DFT results

Q: What does r2SCAN give for half-Heusler MnNiSb in F-43m, cubic?
A: The heat of formation is -0.38 eV per atom.

In experiments on La3S4 (I-43d), the formation enthalpy is -401 kcal/mol (298 K).
Q: What does RPBE give for Th3P4-type La$_{3}$S$_{4}$?
A: The heat of formation is -2.08 eV per atom.

Task: estimate the BLYP result for kyawthuite (BiSbO$_{4}$) in C2/c, monoclinic.
Answer: heat of formation -1.27 eV per atom

Experimentally, NiFe2O4 (Fd-3m) has a formation enthalpy of -1084 kJ/mol (298 K).
Task: estimate the PBE+D3 result for inverse spinel NiFe2O4 in Imma (remark: D3 may have made this false).
Answer: heat of formation -1.19 eV per atom

Q: What does LDA give for Ag6Mo10O33 in P-1 (remark: it relaxed far from the starting structure)?
A: The heat of formation is -1.83 eV per atom.

Experimentally, ZnMoO4 (P-1) has a formation enthalpy of -1139.7 kJ/mol.
Q: What does PBE+D3 give for ZnMoO$_{4}$ in P-1, triclinic (remark: D3 may have made this false)?
A: The heat of formation is -1.81 eV per atom.

Q: What does AM05 give for A15 Mo$_{3}$Al?
A: The heat of formation is -0.24 eV per atom.

Measurements on GdAs (Fm-3m) find a formation enthalpy of -74.4 kcal/mol, or -1.61 eV/atom (NaCl structure).
Task: estimate the revPBE+D3 result for GdAs in Fm-3m.
Answer: heat of formation -1.58 eV per atom